First-principles data

Q: What does rev-vdW-DF2 give for the reaction Rh(EtCp)(chd)* → Rh(cyclo[C(CHCH3)CHCHCHCH])(chd)* + H* on Rh(211) precovered with 7.3 CO per nm² (1.78 nm² cell, chd: 1,3-cyclohexadiene)?
A: The C-H distance in the transition state (breaking bond) is 1.61 Å, the magnitude of the transition state's imaginary frequency (rigid slab) is 503 cm-1, the net Bader charge on the adsorbate in the transition state is 0.77 e and the zero-point correction to the forward barrier is -0.15 eV.

Task: estimate the rev-vdW-DF2 result for the reaction CH3CH* + O* → CH2CH* + OH* on Ir(100).
Answer: C-H distance in the transition state (breaking bond) 1.32 Å, H-O distance in the transition state (forming bond) 1.31 Å, magnitude of the transition state's imaginary frequency (rigid slab) 1162 cm-1, net Bader charge on the adsorbate in the transition state -0.62 e and zero-point correction to the forward barrier -0.12 eV